- Ba4Pd2Ag [Cm]: r²SCAN mean atomic volume 37.4 Å³ per atom
- ZnY3C [Pm-3m]: r²SCAN mean atomic volume 23.3 Å³ per atom
- AlAgCl5 [C2/c]: r²SCAN+rVV10 mean atomic volume 26.5 Å³ per atom
- V5MnCl12 [C2/m]: r²SCAN+U+rVV10 mean atomic volume 21.8 Å³ per atom
- PdO2 [R-3m]: r²SCAN+rVV10 mean atomic volume 11.4 Å³ per atom
- C17H20N2 [P2_1]: r²SCAN+rVV10 mean atomic volume 8.6 Å³ per atom
- Rh2MgSc3 [P4/mmm]: r²SCAN mean atomic volume 18.8 Å³ per atom
- Ti6PdS12 [C2/m]: r²SCAN mean atomic volume 18.9 Å³ per atom